Relaxed structures from a DFT study of a Ga vacancy near the interface of pseudomorphic Al0.25Ga0.75N on GaN(0001)

They can include metastable forms and reference structures, such as a clean host or a free molecule. Learned potentials proposed many of the starting structures, and made any amorphous part.

A periodic cell (Al20Ga139N160, charge +1), relaxed in r2SCAN:
319
Lattice="12.7344 0 0 0 11.0283 0 0 0 25.7721" pbc="T T T"
N -0.001 1.843 0.711
N 3.183 1.842 0.668
N 6.363 1.843 0.714
N 9.547 1.841 0.667
N 1.591 4.598 0.711
N 4.775 4.598 0.715
N 7.953 4.598 0.713
N 11.142 4.599 0.71
N 0 7.355 0.664
N 3.183 7.359 0.714
N 6.364 7.357 0.669
N 9.547 7.357 0.711
N 1.594 10.112 0.71
N 4.772 10.113 0.716
N 7.956 10.112 0.712
N 11.139 10.111 0.712
Ga 1.597 0.925 1.331
Ga 4.768 0.926 1.339
Ga 7.96 0.925 1.333
Ga 11.136 0.926 1.33
Ga -0.001 3.681 1.34
Ga 3.182 3.673 1.336
Ga 6.363 3.679 1.348
Ga 9.548 3.676 1.329
Ga 1.586 6.44 1.332
Ga 4.778 6.44 1.337
Ga 7.95 6.44 1.333
Ga 11.146 6.442 1.329
Ga 0.001 9.188 1.329
Ga 3.182 9.194 1.348
Ga 6.364 9.188 1.338
Ga 9.545 9.193 1.341
N 1.593 0.926 3.287
N 4.77 0.927 3.299
N 7.954 0.926 3.291
N 11.137 0.926 3.288
N 3.181 3.678 3.295
N 6.361 3.68 3.302
N 9.546 3.684 3.286
N 12.732 3.686 3.292
N 1.59 6.441 3.289
N 4.774 6.44 3.296
N 7.951 6.441 3.29
N 11.142 6.447 3.285
N 0.004 9.194 3.284
N 3.18 9.197 3.303
N 6.364 9.195 3.297
N 9.541 9.196 3.293
Ga 0.001 1.847 3.91
Ga 3.178 1.843 3.934
Ga 6.364 1.842 3.931
Ga 9.544 1.848 3.914
Ga 1.591 4.604 3.92
Ga 4.77 4.601 3.928
Ga 7.953 4.604 3.92
Ga 11.139 4.608 3.91
Ga 0 7.36 3.922
Ga 3.18 7.359 3.928
Ga 6.363 7.359 3.932
Ga 9.545 7.358 3.919
Ga 1.589 10.12 3.926
Ga 4.773 10.116 3.928
Ga 7.954 10.119 3.928
Ga 11.141 10.107 3.902
N 3.175 1.842 5.896
N 6.366 1.843 5.897
N 9.544 1.854 5.87
N 12.733 1.853 5.866
N 1.591 4.606 5.877
N 4.77 4.603 5.887
N 7.948 4.606 5.878
N 11.139 4.617 5.864
N 0.004 7.362 5.878
N 3.18 7.362 5.887
N 6.362 7.362 5.891
N 9.542 7.36 5.877
N 1.589 10.127 5.888
N 4.774 10.117 5.886
N 7.956 10.125 5.893
N 11.139 10.096 5.852
Ga 11.14 0.907 6.443
Ga 1.576 0.935 6.528
Ga 4.769 0.923 6.521
Ga 7.965 0.935 6.521
Ga 3.176 3.684 6.517
Ga 6.361 3.686 6.518
Ga 9.551 3.7 6.489
Ga 12.726 3.696 6.493
Ga 1.59 6.441 6.518
Ga 4.769 6.441 6.52
Ga 7.955 6.44 6.514
Ga 11.14 6.453 6.504
Ga 0 9.199 6.507
Ga 3.179 9.201 6.519
Ga 6.363 9.199 6.519
Ga 9.548 9.195 6.507
N 11.135 0.872 8.369
N 9.559 3.711 8.441
N 12.714 3.703 8.449
N 4.771 0.921 8.477
N 7.99 0.949 8.514
N 1.544 0.951 8.513
N 3.171 3.684 8.47
N 6.359 3.681 8.483
N 1.589 6.437 8.478
N 4.769 6.439 8.479
N 7.955 6.434 8.475
N 11.141 6.471 8.457
N 0.001 9.199 8.461
N 3.18 9.204 8.476
N 6.371 9.2 8.483
N 9.543 9.195 8.472
Ga 9.631 1.867 9.018
Ga 12.641 1.857 9.043
Ga 3.163 1.841 9.131
Ga 6.363 1.843 9.1
Ga 1.579 4.594 9.101
Ga 4.759 4.597 9.117
Ga 7.96 4.594 9.098
Ga 11.138 4.647 9.099
Ga 0.005 7.369 9.105
Ga 3.176 7.363 9.115
Ga 6.364 7.352 9.103
Ga 9.543 7.359 9.104
Ga 1.583 10.133 9.134
Ga 4.772 10.114 9.112
Ga 7.964 10.121 9.093
Ga 11.145 10.102 9.083
N 10.245 2.086 10.889
N 11.926 2.103 10.88
N 3.309 1.913 11.017
N 1.598 9.964 11.025
N 6.396 1.837 11.067
N 1.553 4.557 11.064
N 4.767 4.591 11.075
N 7.98 4.561 11.063
N 11.132 4.767 11.053
N 3.188 7.328 11.074
N 6.372 7.329 11.062
N 0.015 7.355 11.06
N 9.522 7.364 11.064
N 11.148 10.03 11.057
N 4.791 10.099 11.075
N 7.966 10.099 11.066
Ga 4.718 0.902 11.72
Ga 3.15 3.655 11.725
Ga 6.366 3.681 11.706
Ga 9.631 3.769 11.705
Ga 12.638 3.753 11.696
Ga 1.586 6.416 11.707
Ga 4.774 6.424 11.719
Ga 7.961 6.415 11.709
Ga 11.139 6.526 11.728
Ga 6.347 9.144 11.716
Ga 0.04 9.174 11.73
Ga 3.182 9.197 11.71
Ga 9.542 9.162 11.718
Ga 7.733 0.771 11.818
Ga 11.196 0.686 11.876
N 6.369 3.671 13.647
N 12.719 3.667 13.631
N 4.76 0.927 13.673
N 8 0.928 13.678
N 11.113 0.891 13.743
N 3.184 3.642 13.676
N 9.56 3.63 13.653
N 1.56 6.437 13.667
N 4.811 6.447 13.672
N 7.931 6.438 13.668
N 11.172 6.46 13.684
N 0 9.139 13.684
N 6.377 9.147 13.672
N 3.192 9.177 13.653
N 9.554 9.181 13.66
N 1.622 0.929 13.849
Ga 0.021 1.835 14.292
Al 3.186 1.833 14.265
Al 9.562 1.841 14.287
Ga 6.35 1.851 14.314
Ga 1.588 4.582 14.287
Ga 4.772 4.593 14.293
Ga 7.962 4.586 14.291
Ga 11.145 4.6 14.301
Al 0.008 7.341 14.291
Ga 3.183 7.342 14.292
Al 6.37 7.339 14.283
Ga 9.547 7.338 14.309
Ga 1.598 10.109 14.277
Ga 4.774 10.1 14.299
Ga 7.968 10.075 14.325
Ga 11.152 10.056 14.354
N 3.2 1.838 16.178
N 9.549 1.833 16.17
N 1.558 4.569 16.241
N 4.811 4.573 16.245
N 7.931 4.569 16.242
N 11.172 4.575 16.247
N 0.003 7.343 16.179
N 6.372 7.346 16.172
N 3.186 7.377 16.245
N 4.75 10.084 16.248
N 6.374 1.868 16.251
N 12.726 1.875 16.26
N 9.548 7.382 16.256
N 1.625 10.073 16.257
N 7.993 10.086 16.259
N 11.113 10.074 16.282
Ga 1.603 0.916 16.835
Ga 4.772 0.914 16.86
Ga 7.969 0.919 16.866
Ga 11.137 0.917 16.863
Al -0.001 3.676 16.856
Ga 3.185 3.667 16.853
Al 6.369 3.674 16.854
Ga 9.552 3.665 16.861
Ga 1.589 6.427 16.857
Ga 4.783 6.431 16.856
Ga 7.952 6.428 16.861
Ga 11.15 6.433 16.862
Ga 0.011 9.169 16.872
Al 3.187 9.179 16.85
Ga 6.365 9.173 16.864
Al 9.55 9.178 16.874
N -0.001 3.674 18.742
N 6.368 3.672 18.739
N 3.186 9.185 18.74
N 1.626 0.934 18.8
N 4.745 0.933 18.81
N 7.993 0.934 18.813
N 11.109 0.934 18.813
N 3.184 3.636 18.807
N 9.551 3.633 18.81
N 1.56 6.447 18.809
N 4.81 6.448 18.808
N 7.926 6.446 18.811
N 11.175 6.448 18.813
N 0.002 9.146 18.82
N 6.368 9.147 18.812
N 9.548 9.184 18.754
Ga 0.004 1.84 19.414
Al 3.183 1.834 19.41
Ga 6.367 1.842 19.42
Al 9.552 1.835 19.42
Ga 1.588 4.588 19.418
Ga 4.782 4.589 19.416
Ga 7.953 4.587 19.421
Ga 11.148 4.588 19.421
Al 0.002 7.346 19.419
Al 6.367 7.347 19.418
Ga 3.185 7.354 19.417
Ga 9.55 7.352 19.424
Ga 1.602 10.105 19.416
Ga 4.77 10.101 19.419
Ga 7.963 10.102 19.425
Ga 11.138 10.101 19.422
N 3.184 1.836 21.298
N 9.55 1.836 21.304
N 0.001 7.349 21.304
N 6.367 7.35 21.303
N 0.001 1.874 21.369
N 6.367 1.875 21.372
N 1.559 4.574 21.371
N 4.808 4.574 21.37
N 7.926 4.574 21.373
N 11.175 4.574 21.373
N 3.184 7.388 21.371
N 9.55 7.387 21.376
N 1.626 10.089 21.371
N 4.742 10.088 21.372
N 7.99 10.089 21.376
N 11.11 10.089 21.374
Ga 1.599 0.922 21.975
Ga 4.768 0.921 21.976
Ga 7.965 0.922 21.979
Ga 11.137 0.922 21.977
Al 0 3.674 21.976
Ga 3.184 3.666 21.976
Al 6.366 3.675 21.978
Ga 9.55 3.667 21.979
Ga 1.586 6.435 21.977
Ga 4.781 6.435 21.977
Ga 7.951 6.435 21.979
Ga 11.149 6.435 21.978
Ga 0.001 9.181 21.976
Al 3.183 9.189 21.977
Ga 6.366 9.181 21.979
Al 9.55 9.189 21.979
N 1.627 0.941 23.93
N 4.739 0.939 23.931
N 7.992 0.941 23.933
N 11.107 0.94 23.931
N 3.183 3.636 23.93
N 9.549 3.637 23.932
N -0.001 3.677 23.867
N 6.365 3.677 23.869
N 1.557 6.454 23.931
N 4.809 6.454 23.932
N 7.921 6.454 23.933
N 11.176 6.454 23.931
N 0 9.151 23.93
N 3.184 9.191 23.868
N 6.365 9.151 23.933
N 9.549 9.191 23.869
Ga 0 1.843 24.531
Al 3.183 1.839 24.541
Ga 6.365 1.843 24.534
Al 9.549 1.839 24.541
Ga 1.588 4.594 24.531
Ga 4.777 4.594 24.534
Ga 7.952 4.594 24.533
Ga 11.146 4.594 24.531
Al 0 7.353 24.539
Ga 3.183 7.358 24.533
Al 6.365 7.353 24.543
Ga 9.549 7.357 24.531
Ga 1.596 10.108 24.53
Ga 4.77 10.108 24.535
Ga 7.96 10.108 24.532
Ga 11.138 10.108 24.531

A periodic cell (Al20Ga139N160, charge +1), relaxed in r2SCAN:
319
Lattice="12.7344 0 0 0 11.0283 0 0 0 25.7721" pbc="T T T"
N 3.182 1.839 0.665
N 6.365 1.841 0.711
N 9.548 1.839 0.666
N 12.732 1.841 0.71
N 1.589 4.595 0.711
N 4.775 4.595 0.712
N 7.955 4.595 0.712
N 11.142 4.595 0.711
N 3.182 7.355 0.711
N 6.365 7.353 0.667
N 9.549 7.354 0.711
N 12.732 7.353 0.665
N 1.592 10.109 0.71
N 4.772 10.11 0.711
N 7.958 10.11 0.711
N 11.139 10.109 0.71
Ga 1.595 0.923 1.331
Ga 4.768 0.923 1.333
Ga 7.962 0.923 1.333
Ga 11.135 0.923 1.331
Ga 3.182 3.671 1.333
Ga 6.365 3.677 1.346
Ga 9.549 3.671 1.333
Ga 12.732 3.677 1.344
Ga 1.585 6.437 1.332
Ga 4.779 6.437 1.334
Ga 7.952 6.437 1.334
Ga 11.145 6.437 1.333
Ga 3.181 9.191 1.344
Ga 6.365 9.185 1.333
Ga 9.548 9.19 1.343
Ga 12.732 9.185 1.331
N 1.589 0.921 3.288
N 4.769 0.922 3.291
N 7.955 0.921 3.292
N 11.136 0.922 3.289
N 3.18 3.675 3.291
N 6.363 3.677 3.301
N 9.546 3.675 3.291
N 12.73 3.678 3.298
N 1.586 6.436 3.29
N 4.773 6.435 3.293
N 7.952 6.435 3.292
N 11.14 6.435 3.29
N 3.18 9.191 3.298
N 6.363 9.188 3.292
N 9.545 9.19 3.296
N 12.73 9.188 3.289
Ga 3.179 1.839 3.926
Ga 6.362 1.838 3.927
Ga 9.545 1.839 3.928
Ga 12.73 1.838 3.921
Ga 1.589 4.598 3.924
Ga 4.77 4.597 3.927
Ga 7.955 4.596 3.928
Ga 11.137 4.597 3.925
Ga 3.179 7.353 3.926
Ga 6.363 7.353 3.931
Ga 9.546 7.352 3.926
Ga 12.73 7.353 3.928
Ga 1.586 10.111 3.922
Ga 4.772 10.111 3.924
Ga 7.954 10.11 3.926
Ga 11.137 10.11 3.92
N 3.178 1.839 5.884
N 6.361 1.839 5.886
N 9.544 1.839 5.884
N 12.729 1.839 5.88
N 1.59 4.599 5.881
N 4.771 4.596 5.887
N 7.955 4.595 5.886
N 11.137 4.596 5.883
N 3.18 7.353 5.884
N 6.363 7.353 5.887
N 9.546 7.351 5.884
N 12.731 7.352 5.884
N 1.587 10.111 5.88
N 4.773 10.111 5.881
N 7.953 10.11 5.883
N 11.135 10.108 5.874
Ga 1.586 0.92 6.513
Ga 4.769 0.919 6.518
Ga 7.953 0.918 6.519
Ga 11.136 0.915 6.51
Ga 3.178 3.677 6.519
Ga 6.363 3.677 6.522
Ga 9.548 3.676 6.52
Ga 12.732 3.678 6.513
Ga 1.588 6.436 6.521
Ga 4.771 6.435 6.522
Ga 7.955 6.433 6.52
Ga 11.139 6.433 6.519
Ga 3.18 9.193 6.514
Ga 6.363 9.191 6.52
Ga 9.546 9.19 6.517
Ga 12.726 9.192 6.511
N 1.581 0.919 8.474
N 4.767 0.918 8.474
N 7.95 0.919 8.476
N 11.131 0.912 8.46
N 0 3.682 8.466
N 3.176 3.677 8.474
N 6.361 3.676 8.482
N 9.549 3.676 8.477
N 1.589 6.439 8.478
N 4.769 6.435 8.478
N 7.954 6.431 8.476
N 11.139 6.432 8.476
N 3.183 9.195 8.469
N 6.361 9.19 8.476
N 9.541 9.187 8.476
N 12.722 9.191 8.461
Ga 3.164 1.834 9.134
Ga 6.356 1.837 9.114
Ga 9.548 1.836 9.108
Ga 12.723 1.835 9.117
Ga 1.589 4.6 9.114
Ga 4.765 4.595 9.117
Ga 7.956 4.594 9.114
Ga 11.142 4.593 9.114
Ga 9.545 7.348 9.113
Ga 3.178 7.36 9.117
Ga 6.363 7.352 9.112
Ga 12.73 7.359 9.111
Ga 1.578 10.113 9.121
Ga 4.771 10.112 9.116
Ga 7.952 10.109 9.113
Ga 11.135 10.108 9.107
N 3.341 1.931 11.028
N 12.568 1.925 11.005
N 1.582 9.936 11.01
N 6.379 1.838 11.07
N 9.534 1.836 11.062
N 1.599 4.61 11.071
N 4.782 4.619 11.072
N 7.963 4.595 11.07
N 11.141 4.6 11.069
N 9.546 7.345 11.069
N 12.724 7.343 11.064
N 3.19 7.356 11.073
N 6.372 7.354 11.065
N 4.787 10.112 11.072
N 7.955 10.107 11.07
N 11.133 10.104 11.066
Ga 4.769 0.907 11.731
Ga 7.962 0.905 11.722
Ga 11.149 0.903 11.72
Ga 0.025 3.673 11.711
Ga 3.179 3.685 11.728
Ga 6.369 3.677 11.704
Ga 9.556 3.67 11.712
Ga 1.592 6.449 11.714
Ga 4.786 6.449 11.722
Ga 7.958 6.432 11.716
Ga 11.14 6.439 11.72
Ga 3.189 9.221 11.715
Ga 6.37 9.187 11.716
Ga 9.547 9.185 11.703
Ga 12.726 9.202 11.72
N 0.006 3.686 13.65
N 6.373 3.679 13.647
N 9.553 9.191 13.647
N 4.764 0.937 13.679
N 7.997 0.935 13.672
N 11.11 0.935 13.671
N 9.556 3.641 13.668
N 3.195 3.658 13.677
N 1.565 6.457 13.671
N 4.814 6.459 13.674
N 7.931 6.452 13.671
N 11.174 6.454 13.672
N 3.194 9.192 13.653
N 6.372 9.157 13.673
N 12.732 9.153 13.672
N 1.638 0.944 13.875
Ga 0.003 1.841 14.263
Ga 6.38 1.843 14.295
Al 9.555 1.84 14.278
Al 3.209 1.854 14.267
Ga 1.598 4.601 14.294
Ga 4.787 4.605 14.294
Ga 7.965 4.597 14.291
Ga 11.145 4.598 14.29
Al 0.002 7.353 14.279
Ga 3.188 7.355 14.293
Al 6.374 7.356 14.282
Ga 9.553 7.354 14.293
Ga 1.595 10.11 14.268
Ga 4.782 10.112 14.298
Ga 7.964 10.109 14.295
Ga 11.144 10.11 14.293
N 3.202 1.849 16.182
N 9.555 1.841 16.169
N 6.377 1.877 16.247
N 12.733 1.88 16.246
N 1.567 4.583 16.247
N 4.815 4.583 16.247
N 7.934 4.58 16.244
N 11.176 4.582 16.243
N 0.003 7.353 16.17
N 3.19 7.389 16.245
N 6.374 7.356 16.172
N 9.554 7.39 16.245
N 1.627 10.085 16.25
N 4.752 10.094 16.249
N 7.995 10.094 16.247
N 11.114 10.093 16.245
Ga 1.605 0.927 16.831
Ga 11.138 0.924 16.848
Al 0.003 3.684 16.843
Al 6.374 3.68 16.849
Ga 0.001 9.183 16.849
Al 3.192 9.189 16.846
Al 9.554 9.191 16.849
Ga 4.783 0.924 16.854
Ga 7.972 0.924 16.853
Ga 3.191 3.681 16.853
Ga 9.555 3.671 16.851
Ga 1.59 6.442 16.852
Ga 4.788 6.441 16.853
Ga 7.958 6.438 16.853
Ga 11.151 6.439 16.852
Ga 6.374 9.184 16.855
N 0.003 3.678 18.735
N 6.371 3.679 18.738
N 3.186 9.192 18.737
N 9.553 9.192 18.738
N 1.628 0.94 18.797
N 4.747 0.94 18.808
N 7.996 0.94 18.807
N 11.113 0.94 18.804
N 3.187 3.642 18.807
N 9.554 3.64 18.805
N 1.562 6.454 18.806
N 4.812 6.455 18.807
N 7.929 6.454 18.807
N 11.178 6.454 18.806
N 0.003 9.154 18.805
N 6.371 9.154 18.808
Ga 0.005 1.846 19.408
Al 3.186 1.84 19.406
Ga 6.373 1.848 19.413
Al 9.554 1.841 19.41
Ga 1.589 4.594 19.411
Ga 4.786 4.595 19.413
Ga 7.957 4.594 19.413
Ga 11.15 4.594 19.411
Al 0.003 7.353 19.41
Ga 3.187 7.36 19.412
Al 6.371 7.354 19.412
Ga 9.554 7.36 19.413
Ga 1.6 10.11 19.408
Ga 4.773 10.107 19.412
Ga 7.968 10.108 19.413
Ga 11.139 10.108 19.411
N 3.185 1.839 21.296
N 9.553 1.839 21.298
N 0.002 7.354 21.298
N 6.369 7.354 21.3
N 0.002 1.877 21.365
N 6.369 1.877 21.369
N 1.56 4.577 21.367
N 4.81 4.578 21.369
N 7.928 4.577 21.369
N 11.177 4.577 21.367
N 3.185 7.392 21.368
N 9.553 7.391 21.369
N 1.626 10.093 21.366
N 4.744 10.092 21.368
N 7.993 10.092 21.369
N 11.112 10.092 21.367
Ga 1.6 0.924 21.971
Ga 4.77 0.924 21.971
Ga 7.967 0.924 21.972
Ga 11.138 0.924 21.971
Al 0.001 3.677 21.971
Ga 3.185 3.67 21.971
Al 6.369 3.678 21.973
Ga 9.552 3.67 21.972
Ga 1.587 6.439 21.971
Ga 4.783 6.439 21.972
Ga 7.954 6.438 21.973
Ga 11.15 6.438 21.972
Ga 0.002 9.185 21.971
Al 3.184 9.192 21.972
Ga 6.369 9.184 21.972
Al 9.552 9.191 21.973
N 1.626 0.94 23.927
N 4.74 0.94 23.928
N 7.993 0.941 23.928
N 11.108 0.94 23.928
N 3.183 3.637 23.928
N 9.55 3.637 23.928
N 0 3.677 23.864
N 6.367 3.677 23.866
N 1.557 6.454 23.928
N 4.809 6.454 23.929
N 7.924 6.454 23.929
N 11.177 6.454 23.928
N -0.001 9.151 23.927
N 3.183 9.191 23.865
N 6.366 9.151 23.929
N 9.55 9.191 23.865
Ga 0 1.843 24.528
Al 3.183 1.839 24.537
Ga 6.367 1.844 24.529
Al 9.55 1.839 24.538
Ga 1.588 4.594 24.529
Ga 4.779 4.594 24.529
Ga 7.955 4.594 24.53
Ga 11.146 4.594 24.529
Al -0.001 7.353 24.537
Ga 3.183 7.357 24.529
Al 6.367 7.353 24.539
Ga 9.55 7.357 24.529
Ga 1.595 10.108 24.528
Ga 4.771 10.108 24.529
Ga 7.962 10.108 24.529
Ga 11.138 10.108 24.529

A periodic cell (Al20Ga139N160, charge +2, net moment 1 μB), relaxed in r2SCAN:
319
Lattice="12.7344 0 0 0 11.0283 0 0 0 25.7721" pbc="T T T"
N 3.179 1.842 0.671
N 6.363 1.844 0.715
N 9.544 1.842 0.667
N 12.729 1.844 0.715
N 1.587 4.599 0.714
N 4.774 4.598 0.716
N 7.952 4.597 0.716
N 11.137 4.599 0.713
N 3.18 7.356 0.717
N 6.363 7.354 0.672
N 9.546 7.357 0.716
N 12.73 7.354 0.67
N 1.59 10.111 0.716
N 4.771 10.111 0.715
N 7.957 10.111 0.715
N 11.136 10.11 0.712
Ga 1.591 0.926 1.327
Ga 4.768 0.924 1.327
Ga 7.958 0.925 1.329
Ga 11.128 0.924 1.322
Ga 3.179 3.676 1.328
Ga 6.362 3.679 1.344
Ga 9.545 3.674 1.329
Ga 12.729 3.685 1.335
Ga 1.582 6.44 1.331
Ga 4.777 6.438 1.332
Ga 7.95 6.438 1.332
Ga 11.142 6.44 1.331
Ga 3.182 9.192 1.339
Ga 6.365 9.186 1.331
Ga 9.546 9.193 1.342
Ga 12.728 9.187 1.326
N 1.586 0.925 3.293
N 4.771 0.921 3.291
N 7.953 0.923 3.292
N 11.126 0.92 3.282
N 3.179 3.682 3.292
N 6.36 3.679 3.305
N 9.544 3.678 3.291
N 12.727 3.691 3.291
N 1.585 6.44 3.297
N 4.773 6.436 3.297
N 7.954 6.435 3.294
N 11.139 6.441 3.294
N 3.183 9.191 3.298
N 6.366 9.188 3.294
N 9.546 9.193 3.3
N 12.727 9.189 3.29
Ga 3.184 1.845 3.902
Ga 6.363 1.841 3.917
Ga 9.54 1.843 3.918
Ga 12.712 1.85 3.885
Ga 1.587 4.6 3.914
Ga 4.77 4.599 3.921
Ga 7.955 4.598 3.92
Ga 11.132 4.603 3.914
Ga 3.181 7.353 3.916
Ga 6.365 7.352 3.921
Ga 9.545 7.355 3.918
Ga 12.728 7.355 3.921
Ga 1.587 10.106 3.897
Ga 4.777 10.111 3.909
Ga 7.956 10.114 3.916
Ga 11.137 10.113 3.911
N 12.696 1.861 5.84
N 3.184 1.845 5.872
N 6.359 1.84 5.887
N 9.535 1.843 5.881
N 1.588 4.601 5.887
N 4.767 4.598 5.896
N 7.951 4.595 5.885
N 11.13 4.606 5.88
N 6.365 7.347 5.885
N 3.182 7.355 5.888
N 9.546 7.355 5.883
N 12.73 7.358 5.893
N 1.59 10.107 5.869
N 4.782 10.107 5.879
N 7.96 10.114 5.881
N 11.142 10.113 5.882
Ga 1.552 0.943 6.393
Ga 4.775 0.913 6.487
Ga 7.951 0.921 6.51
Ga 11.125 0.927 6.492
Ga 3.176 3.68 6.496
Ga 6.364 3.677 6.51
Ga 9.543 3.679 6.508
Ga 12.719 3.688 6.492
Ga 1.589 6.439 6.506
Ga 4.774 6.437 6.511
Ga 7.959 6.43 6.508
Ga 11.133 6.437 6.508
Ga 3.191 9.194 6.484
Ga 6.378 9.185 6.496
Ga 9.548 9.191 6.504
Ga 12.73 9.197 6.489
N 1.511 0.966 8.325
N 4.756 0.902 8.477
N 7.938 0.921 8.477
N 11.118 0.922 8.456
N 3.168 3.655 8.508
N 6.354 3.675 8.482
N 9.547 3.677 8.473
N 12.724 3.698 8.459
N 1.593 6.442 8.479
N 4.766 6.435 8.483
N 7.966 6.423 8.472
N 11.146 6.445 8.476
N 0.019 9.214 8.498
N 3.194 9.21 8.478
N 6.393 9.172 8.456
N 9.561 9.19 8.473
Ga 3.106 1.79 8.934
Ga 1.599 10.199 8.929
Ga 6.348 1.837 9.102
Ga 9.535 1.841 9.103
Ga 12.703 1.856 9.07
Ga 1.573 4.603 9.089
Ga 4.769 4.593 9.091
Ga 7.958 4.589 9.106
Ga 11.132 4.602 9.102
Ga 6.381 7.338 9.094
Ga 0 7.362 9.081
Ga 3.179 7.365 9.097
Ga 9.549 7.352 9.103
Ga 4.829 10.082 9.095
Ga 7.969 10.11 9.095
Ga 11.138 10.126 9.083
N 2.997 0.82 10.784
N 2.378 10.772 10.777
N 12.581 1.929 10.991
N 6.306 1.825 11.067
N 9.527 1.831 11.061
N 1.574 4.628 11.062
N 4.765 4.599 11.063
N 7.952 4.57 11.067
N 11.135 4.6 11.064
N 6.402 7.314 11.053
N 9.555 7.349 11.069
N 0 7.37 11.052
N 3.172 7.398 11.069
N 4.945 10.014 11.061
N 7.991 10.115 11.057
N 11.149 10.131 11.053
Ga 7.95 0.917 11.715
Ga 11.136 0.935 11.736
Ga 6.365 3.661 11.716
Ga 9.547 3.661 11.712
Ga 12.728 3.675 11.727
Ga 7.975 6.397 11.718
Ga 11.113 6.4 11.724
Ga 1.581 6.496 11.733
Ga 4.805 6.478 11.715
Ga 6.476 9.127 11.733
Ga 3.354 9.202 11.748
Ga 9.529 9.185 11.708
Ga 4.851 0.771 11.763
Ga 3.161 4.015 11.841
Ga 12.439 9.049 11.841
N 6.365 3.674 13.649
N 3.189 9.195 13.645
N 9.561 9.192 13.645
N 4.74 0.927 13.668
N 7.98 0.937 13.666
N 11.1 0.94 13.674
N 3.184 3.648 13.674
N 9.549 3.64 13.666
N 12.727 3.685 13.653
N 7.935 6.445 13.67
N 1.564 6.452 13.674
N 4.807 6.453 13.664
N 11.179 6.456 13.67
N 6.386 9.143 13.682
N 12.732 9.15 13.685
N 1.608 0.952 13.765
Ga 0.014 1.829 14.284
Al 3.158 1.818 14.268
Ga 6.368 1.84 14.308
Al 9.543 1.843 14.287
Ga 1.557 4.596 14.332
Ga 4.805 4.604 14.326
Ga 7.965 4.592 14.304
Ga 11.134 4.591 14.307
Al 0.003 7.333 14.316
Al 6.38 7.346 14.296
Ga 3.186 7.354 14.312
Ga 9.551 7.354 14.307
Ga 4.793 10.098 14.324
Ga 7.967 10.113 14.312
Ga 11.123 10.139 14.332
Ga 1.602 10.16 14.275
N 3.196 1.849 16.165
N 9.545 1.839 16.172
N 6.365 1.874 16.247
N 7.926 4.577 16.247
N 11.169 4.583 16.249
N 6.368 7.35 16.176
N 0 7.352 16.183
N 3.185 7.389 16.247
N 9.55 7.391 16.248
N 1.622 10.082 16.237
N 12.72 1.884 16.252
N 1.56 4.58 16.257
N 4.806 4.582 16.253
N 4.747 10.091 16.253
N 7.993 10.093 16.252
N 11.112 10.094 16.258
Ga 1.594 0.928 16.837
Ga 4.767 0.928 16.867
Ga 7.965 0.925 16.868
Ga 11.134 0.934 16.869
Ga 3.184 3.666 16.87
Al 6.369 3.675 16.863
Ga 9.548 3.668 16.866
Al 12.725 3.675 16.864
Ga 1.588 6.441 16.876
Ga 4.784 6.442 16.873
Ga 7.954 6.435 16.868
Ga 11.144 6.437 16.872
Ga 0.005 9.188 16.869
Al 3.18 9.193 16.86
Ga 6.372 9.181 16.87
Al 9.55 9.19 16.867
N 6.364 3.678 18.744
N 12.732 3.681 18.746
N 3.182 9.192 18.741
N 9.549 9.191 18.746
N 1.624 0.941 18.796
N 4.74 0.939 18.811
N 7.989 0.94 18.813
N 11.105 0.94 18.814
N 3.182 3.641 18.813
N 9.548 3.64 18.812
N 1.558 6.455 18.816
N 4.806 6.455 18.815
N 7.925 6.453 18.812
N 11.173 6.455 18.815
N 6.366 9.153 18.813
N 12.733 9.155 18.812
Ga 0.001 1.846 19.419
Al 3.179 1.838 19.417
Ga 6.364 1.846 19.426
Al 9.548 1.84 19.424
Ga 1.583 4.593 19.427
Ga 4.779 4.593 19.427
Ga 7.951 4.593 19.426
Ga 11.146 4.594 19.427
Ga 3.183 7.364 19.428
Al 6.367 7.354 19.424
Ga 9.548 7.361 19.427
Al 12.732 7.356 19.424
Ga 1.597 10.113 19.42
Ga 4.768 10.107 19.424
Ga 7.963 10.108 19.426
Ga 11.135 10.109 19.425
N 3.18 1.84 21.302
N 9.547 1.841 21.306
N 6.365 7.354 21.306
N 12.732 7.355 21.306
N 6.364 1.878 21.375
N 12.733 1.878 21.371
N 1.556 4.579 21.376
N 4.805 4.579 21.376
N 7.923 4.579 21.375
N 11.172 4.579 21.376
N 3.181 7.393 21.377
N 9.548 7.392 21.376
N 1.623 10.094 21.372
N 4.74 10.092 21.374
N 7.989 10.093 21.375
N 11.107 10.092 21.375
Ga 1.595 0.926 21.98
Ga 4.765 0.925 21.98
Ga 7.962 0.925 21.981
Ga 11.134 0.926 21.979
Ga 3.181 3.67 21.98
Al 6.364 3.679 21.982
Ga 9.547 3.671 21.981
Al 12.731 3.678 21.98
Ga 1.582 6.44 21.981
Ga 4.779 6.44 21.982
Ga 7.949 6.439 21.982
Ga 11.146 6.44 21.981
Al 3.18 9.194 21.981
Ga 6.364 9.185 21.981
Al 9.548 9.193 21.981
Ga 12.733 9.186 21.98
N 1.623 0.942 23.934
N 4.737 0.942 23.934
N 7.989 0.942 23.934
N 11.104 0.942 23.933
N 3.18 3.639 23.934
N 9.546 3.639 23.934
N 6.363 3.679 23.872
N 12.73 3.679 23.871
N 1.554 6.456 23.934
N 4.807 6.456 23.936
N 7.92 6.456 23.936
N 11.174 6.457 23.934
N 3.18 9.193 23.872
N 6.364 9.152 23.935
N 9.546 9.193 23.871
N 12.732 9.153 23.934
Al 3.18 1.841 24.542
Ga 6.363 1.846 24.532
Al 9.546 1.841 24.54
Ga 12.73 1.845 24.531
Ga 1.585 4.596 24.531
Ga 4.776 4.596 24.533
Ga 7.951 4.596 24.534
Ga 11.141 4.597 24.531
Ga 3.18 7.359 24.533
Al 6.364 7.355 24.543
Ga 9.547 7.359 24.533
Al 12.731 7.355 24.541
Ga 1.592 10.11 24.532
Ga 4.769 10.11 24.532
Ga 7.959 10.11 24.533
Ga 11.135 10.109 24.53
